Computed values

Crystal & Symmetry & Case & Theory & Remark & Result \\
\hline
clean Cu(111) surface & - & band of the C-H stretch of CH bonded to two C and Ru (5 modes per cell) at the reacting site after the step RuCp2 → Ru(C5H5)* + C5H5*, 0.9 nm² cell & r²SCAN+rVV10 & such values missed their lab check in r2SCAN+rVV10; the product may have lower forms & intensity-weighted average harmonic wavenumber 3228 cm^-1; band position with Morse anharmonic correction 3102 cm^-1; harmonic wavenumber after deuteration (H → D) 2399 cm^-1 \\
alpha-cristobalite SiO2 (101) surface carrying 4.9 × 10¹⁴ single silanols/cm² & - & band of the skeletal bend at CH bonded to two C and O (mixed with the skeletal bend at Hf bonded to five O; rock of CH3 bonded to C; the higher in wavenumber of 2 such; 4 modes per cell) at the reacting site after the step O-H* + Hf(OiPr)4 → O-Hf(OiPr)3* + iPrOH, 1.6 nm² cell & PBEsol & such values missed their lab check in r2SCAN+rVV10; another conformer than in r2SCAN+rVV10; the product may have lower forms & intensity-weighted average harmonic wavenumber 441 cm^-1 \\
Ru(0001) covered by a quarter monolayer of hcp-hollow O in a (2×2) structure & - & band of the C-H stretch of CH2 bonded to C and two Ru (the higher in wavenumber of 2 such; one mode per cell) at the reacting site after the step ZnEt2 → ZnEt* + Et*, 1.0 nm² cell & rev-vdW-DF2 & such values missed their lab check in r2SCAN+rVV10; the product may have lower forms & harmonic frequency 2943 cm^-1 \\
hydroxylated α-Al2O3(0001) with a bridging OH density of 15.3 nm⁻² & - & band of the C-C stretch of CH bonded to two C and Ru (mixed with the bend of CH bonded to two C and Ru; C-C stretch of CH2 bonded to two C; the higher in wavenumber of 2 such; one mode per cell) at the reacting site after the step O-H* + Ru(EtCp)2 → O-Ru(EtCp)* + EtCpH, 1.4 nm² cell & r²SCAN+rVV10 & such values missed their lab check in r2SCAN+rVV10; the product may have lower forms & harmonic frequency 1472 cm^-1; harmonic wavenumber after deuteration (H → D) 1439 cm^-1 \\
2H-MoS2 & P63/mmc & F on S's site next to N on S's site, 2H polytype, at the measured lattice, charge -1, Cs symmetry, local vibrational mode: the 2nd highest of 5 & RPBE & - & harmonic vibrational frequency 580 cm^-1 \\
otherwise adsorbate-free Si(001)(2×1) & - & band of the C-H stretch of CH bonded to three Si (one mode per cell) at the reacting site before the step Cl* + H* → HCl(g) (at the two atoms of one dimer (Si-Cl and C-H)), 2.4 nm² cell & PBEsol & - & harmonic frequency 2937 cm^-1 \\
clean Si0.5Ge0.5(001) with the 2×1 reconstruction & - & band of the antisymmetric C-H stretch of CH3 bonded to Si (2 modes per cell) at the reacting site after the step SiH3CH3(g) → SiH2CH3* + H* (at the two atoms of one dimer (bare Si and bare Si)), 2.5 nm² cell & r²SCAN+rVV10 & the product may have lower forms & intensity-weighted average harmonic wavenumber 3105 cm^-1; band position with Morse anharmonic correction 2978 cm^-1; harmonic wavenumber after deuteration (H → D) 2297 cm^-1 \\
ZB InP & - & P-Be pair (P_In–Be_In), charge 0, Cs symmetry, local vibrational mode: the 3rd highest of 13 found about its light atoms & HSE06 at r²SCAN's lattice & further local modes may be missing & vibrational wavenumber in the harmonic approximation using a cell with 64 sites and a single k point 407 cm^-1 \\